- (110)-oriented In2 O7 Ti2 surface [C2/m], 15.6 Å thick film: DFT-r2SCAN surface energy 1.10 J/m2